An O atom (bonded to 3 Ga at 1.83 to 2.01 Å) (the 4th highest in coupling of 5 such) in am-Ga2O3 (defect-free, melt-quenched sample 6) was studied in r2SCAN with semicore states (remark: such values missed their lab check; a learned potential made the glass), where its ¹⁷O quadrupole coupling C_Q (eQV_zz/h) equals 4.98 MHz.
Within DFT-r2SCAN, an O atom (neighbours Ga at 1.87 Å (which has 4 O), Ga at 1.90 Å (5 O), Ga at 2.15 Å (3 O); 3.08 Å from the defect) at an O vacancy holding one H (charge -1; as H on metal; the missing O was bonded to 3 Ga; nearest metals Ga at 1.8 Å, Ga at 1.8 Å, Ga at 2.0 Å, Ga at 3.3 Å and Ga at 3.6 Å) in amorphous In-Ga oxide (In:Ga = 1:5) (remark: such values missed their lab check; a learned potential made the glass; metals trap two of the electrons, and in HSE06 such forms are almost never as stable as charge +1) is found to have a ¹⁷O quadrupole coupling C_Q (eQV_zz/h) of 6.19 MHz and an electric field gradient asymmetry parameter of 0.17.